Simulation summary

Mg3Y3AuCu2 intermetallic (space group P-62m), (10-10) surface plane, 6.4 Å film
functional: GGA-PBEsol
work function φ: 3.0 eV